Simulation summary

formula	space group	case	theory	remark	shortest V–N bond length at peak stress among bonds present in the unstrained crystal [Å]	longest V-N distance at maximum stress among pairs that are neighbours in the undeformed lattice [Å]
VN	Fm-3m	in shear on (111) along [11-2], other stresses relaxed	DFT-r2SCAN	in r2SCAN the structure is unstable, or nearly so, even before it's strained	1.82	2.43